Calculated properties

* TaTiCN [P4/mmm, No. 123]: DFT (LDA) D(E) averaged from about 0.2 eV below to about 0.2 eV above E<sub>F</sub> 0.343 states/eV per atom, average electron speed at the Fermi level 7.887 10⁵ m/s
* Re<sub>3</sub>Ta<sub>2</sub> [R-3m, No. 166]: PBE+rVV10L D(E) averaged from about 0.2 eV below to about 0.2 eV above E<sub>F</sub> 0.640 states/eV per atom
* B1 HfC, under biaxial strain of +1% in the (110) plane, other dimensions fixed: DFT (r2SCAN) D(E) averaged from about 0.2 eV below to about 0.2 eV above E<sub>F</sub> 0.122 states/eV per atom, unscreened plasma energy averaged over polarisation directions 3.666 eV, (ρλ)_avg over directions 28.23 10⁻¹⁶ Ω m², strain energy 4.745 meV per atom, average in-plane stress (σ<sub>xx</sub> + σ<sub>yy</sub>)/2 (tensile > 0) 5.931 GPa
* NbP2 [P6/mmm]: DFT (PBEsol) D(E) averaged from about 0.2 eV below to about 0.2 eV above E<sub>F</sub> 0.693 states/eV per atom, average electron speed at the Fermi level 6.393 10⁵ m/s, unscreened plasma energy averaged over polarisation directions 8.688 eV, ω<sub>p</sub> (basal plane) 8.612 eV, bare c-axis plasma frequency ω<sub>p</sub>,c 8.837 eV, (ρλ)_avg over directions 5.639 10⁻¹⁶ Ω m²
* Ag<sub>2</sub>Na [Fd-3m, No. 227], under biaxial strain of +1% in the (001) plane: DFT (PBEsol) D(E) averaged from about 0.2 eV below to about 0.2 eV above E<sub>F</sub> 0.274 states/eV per atom, unscreened plasma energy averaged over polarisation directions 6.053 eV, ω<sub>p</sub> (basal plane) 6.066 eV, bare c-axis plasma frequency ω<sub>p</sub>,c 6.029 eV, (ρλ)_avg over directions 13.61 10⁻¹⁶ Ω m², basal-plane resistivity scaling figure of merit (ρ<sub>0λ</sub>) 13.50 10⁻¹⁶ Ω m²
* LaSi<sub>2</sub> [I4/mmm, No. 139]: DFT (r2SCAN) D(E) averaged from about 0.2 eV below to about 0.2 eV above E<sub>F</sub> 0.375 states/eV per atom, average electron speed at the Fermi level 7.692 10⁵ m/s
* NiAl [P4/mmm], on the lattice of NiCu: AM05 D(E) averaged from about 0.2 eV below to about 0.2 eV above E<sub>F</sub> 0.404 states/eV per atom, average electron speed at the Fermi level 6.019 10⁵ m/s, largest single-site spin moment (m<sub>max</sub>) 0.000 μ_B, unscreened plasma energy averaged over polarisation directions 6.995 eV, ω<sub>p</sub> (basal plane) 5.857 eV, bare c-axis plasma frequency ω<sub>p</sub>,c 8.842 eV
* Ru<sub>2</sub>YSi<sub>2</sub> [I4/mmm, No. 139]: DFT (LDA) D(E) averaged from about 0.2 eV below to about 0.2 eV above E<sub>F</sub> 0.505 states/eV per atom
* rock-salt CdTe: AM05 D(E) averaged from about 0.2 eV below to about 0.2 eV above E<sub>F</sub> 0.475 states/eV per atom, average electron speed at the Fermi level 5.715 10⁵ m/s, energy difference ΔE with respect to the zincblende phase 162.7 meV per atom
* C15 TaV2 [Fd-3m]: DFT (PBE) D(E) averaged from about 0.2 eV below to about 0.2 eV above E<sub>F</sub> 1.375 states/eV per atom
* Cu<sub>2</sub>Mg [P6/mmm, No. 191], at the lattice parameters of LaCu<sub>2</sub>: DFT (r2SCAN) D(E) averaged from about 0.2 eV below to about 0.2 eV above E<sub>F</sub> 0.353 states/eV per atom, average electron speed at the Fermi level 9.715 10⁵ m/s, G<sub>VRH</sub> 6.79 GPa, polycrystalline Young's modulus (Hill) 16.86 GPa, single-crystal elastic constant C11 42.76 GPa, single-crystal elastic constant C12 26.32 GPa [observed: unstrained Cu2Mg (Fd-3m): shear modulus = 36 GPa (Voigt average from measured stiffnesses)]
* BaSi [Cmcm, No. 63]: PBE+D3 D(E) averaged from about 0.2 eV below to about 0.2 eV above E<sub>F</sub> 0.338 states/eV per atom, average electron speed at the Fermi level 3.316 10⁵ m/s
* VTaC [P3m1, No. 156]: DFT (r2SCAN) D(E) averaged from about 0.2 eV below to about 0.2 eV above E<sub>F</sub> 0.320 states/eV per atom, average electron speed at the Fermi level 2.939 10⁵ m/s, G<sub>VRH</sub> 126.1 GPa, polycrystalline Young's modulus (Hill) 323.7 GPa, single-crystal elastic constant C11 470.1 GPa, single-crystal elastic constant C12 154.6 GPa
* W<sub>2</sub>TaCN<sub>2</sub> [P-6m2, No. 187], at the lattice parameters of TaNb<sub>2</sub>CN<sub>2</sub>: DFT (PBEsol) D(E) averaged from about 0.2 eV below to about 0.2 eV above E<sub>F</sub> 0.322 states/eV per atom, unscreened plasma energy averaged over polarisation directions 4.452 eV, ω<sub>p</sub> (basal plane) 4.516 eV, (ρλ)_avg over directions 12.83 10⁻¹⁶ Ω m², basal-plane resistivity scaling figure of merit (ρ<sub>0λ</sub>) 12.55 10⁻¹⁶ Ω m²
* rock-salt LaTe: DFT (r2SCAN) D(E) averaged from about 0.2 eV below to about 0.2 eV above E<sub>F</sub> 0.694 states/eV per atom, average electron speed at the Fermi level 6.481 10⁵ m/s, unscreened plasma energy averaged over polarisation directions 4.943 eV, (ρλ)_avg over directions 14.19 10⁻¹⁶ Ω m²
* VF<sub>2</sub> [Fm-3m, No. 225]: DFT (PBE) D(E) averaged from about 0.2 eV below to about 0.2 eV above E<sub>F</sub> 0.713 states/eV per atom, average electron speed at the Fermi level 1.768 10⁵ m/s, electron spin polarization in an energy window around E<sub>F</sub> 100 %, largest single-site spin moment (m<sub>max</sub>) 2.739 μ_B
* AlRu<sub>2</sub>W [Fm-3m, No. 225]: DFT (LDA) D(E) averaged from about 0.2 eV below to about 0.2 eV above E<sub>F</sub> 1.112 states/eV per atom, average electron speed at the Fermi level 2.493 10⁵ m/s, G<sub>VRH</sub> 60.89 GPa, polycrystalline Young's modulus (Hill) 170.8 GPa, single-crystal elastic constant C11 316.9 GPa, single-crystal elastic constant C12 281.2 GPa
* AlCu<sub>2</sub>Ru [Fm-3m, No. 225]: DFT (PBEsol) D(E) averaged from about 0.2 eV below to about 0.2 eV above E<sub>F</sub> 0.622 states/eV per atom, average electron speed at the Fermi level 3.604 10⁵ m/s, single-crystal elastic constant C11 180.7 GPa, single-crystal elastic constant C12 194.1 GPa, single-crystal elastic constant C44 110.0 GPa
* InAgAu [F-43m, No. 216]: MS2 D(E) averaged from about 0.2 eV below to about 0.2 eV above E<sub>F</sub> 0.396 states/eV per atom, average electron speed at the Fermi level 11.21 10⁵ m/s
* Mo<sub>3</sub>TaN<sub>4</sub> [P-6m2, No. 187]: WC D(E) averaged from about 0.2 eV below to about 0.2 eV above E<sub>F</sub> 0.329 states/eV per atom
* IrRuGeSi [P4mm, No. 99]: DFT (r2SCAN) D(E) averaged from about 0.2 eV below to about 0.2 eV above E<sub>F</sub> 0.420 states/eV per atom, average electron speed at the Fermi level 5.486 10⁵ m/s, unscreened plasma energy averaged over polarisation directions 5.922 eV, ω<sub>p</sub> (basal plane) 6.124 eV, bare c-axis plasma frequency ω<sub>p</sub>,c 5.495 eV, (ρλ)_avg over directions 10.34 10⁻¹⁶ Ω m²
* ω-Ti: DFT (LDA) D(E) averaged from about 0.2 eV below to about 0.2 eV above E<sub>F</sub> 0.961 states/eV per atom, average electron speed at the Fermi level 2.457 10⁵ m/s, energy relative to hcp -22.28 meV per atom
* WP [I4<sub>1</sub>md, No. 109]: BLYP D(E) averaged from about 0.2 eV below to about 0.2 eV above E<sub>F</sub> 0.600 states/eV per atom, average electron speed at the Fermi level 4.275 10⁵ m/s
* Ni<sub>2</sub>CaSi<sub>2</sub> [I4/mmm, No. 139]: DFT (PBEsol) D(E) averaged from about 0.2 eV below to about 0.2 eV above E<sub>F</sub> 0.579 states/eV per atom, G<sub>VRH</sub> 58.21 GPa, polycrystalline Young's modulus (Hill) 149.5 GPa, single-crystal elastic constant C11 200.4 GPa, single-crystal elastic constant C12 52.44 GPa, single-crystal elastic constant C13 86.98 GPa
* SrGe<sub>2</sub> [P6/mmm, No. 191]: DFT (r2SCAN) D(E) averaged from about 0.2 eV below to about 0.2 eV above E<sub>F</sub> 0.424 states/eV per atom, average electron speed at the Fermi level 7.358 10⁵ m/s, unscreened plasma energy averaged over polarisation directions 5.282 eV, ω<sub>p</sub> (basal plane) 5.974 eV, bare c-axis plasma frequency ω<sub>p</sub>,c 3.512 eV, (ρλ)_avg over directions 14.98 10⁻¹⁶ Ω m²
* TaTiSi<sub>2</sub> [P4/mmm, No. 123]: DFT (LDA) D(E) averaged from about 0.2 eV below to about 0.2 eV above E<sub>F</sub> 0.651 states/eV per atom
* cubic ReO<sub>3</sub>, under biaxial strain of -1% in the (111) plane: AM05 (remark: doubtful) D(E) averaged from about 0.2 eV below to about 0.2 eV above E<sub>F</sub> 0.211 states/eV per atom
* CuSr<sub>2</sub>O<sub>3</sub> [Immm, No. 71], at the lattice parameters of Sr<sub>2</sub>PdO<sub>3</sub>: DFT (PBEsol) D(E) averaged from about 0.2 eV below to about 0.2 eV above E<sub>F</sub> 0.120 states/eV per atom
* TiNbWAl5 [No. 123]: revTPSS D(E) averaged from about 0.2 eV below to about 0.2 eV above E<sub>F</sub> 0.503 states/eV per atom
* Nb2C [P-3m1]: DFT (LDA) D(E) averaged from about 0.2 eV below to about 0.2 eV above E<sub>F</sub> 0.509 states/eV per atom, average electron speed at the Fermi level 3.087 10⁵ m/s
* Mo<sub>3</sub>Nb [Cmmm, No. 65]: DFT (PBE) D(E) averaged from about 0.2 eV below to about 0.2 eV above E<sub>F</sub> 0.502 states/eV per atom, average electron speed at the Fermi level 6.847 10⁵ m/s
* fcc Ca: PW91 D(E) averaged from about 0.2 eV below to about 0.2 eV above E<sub>F</sub> 1.264 states/eV per atom, unscreened plasma energy averaged over polarisation directions 4.190 eV, (ρλ)_avg over directions 12.02 10⁻¹⁶ Ω m²